Computed values

PBEsol (partly with r2SCAN force constants) + T-matrix and Boltzmann transport gives the point defect Fe_{i} in 3C-silicon carbide (space group F-43m, cubic) (neutral charge state, spin moment 2 μ_B, defect density 1×10²⁰ cm⁻³) (remark: the same calculation in r2SCAN missed its lab check; leaves out scattering by the defect's spin or reorientation; from a small supercell, whose images affect the defect strongly; the force constants are rough) a mean phonon-defect scattering rate (2 THz) of 0.53 ns⁻¹, a mean phonon-defect scattering rate (3 THz) of 4.0 ns⁻¹, a mean phonon-defect scattering rate (4 THz) of 26 ns⁻¹, a mean phonon-defect scattering rate (6 THz) of 250 ns⁻¹, a mean phonon-defect scattering rate (8 THz) of 130 ns⁻¹ and a mean phonon-defect scattering rate (12 THz) of 100 ns⁻¹.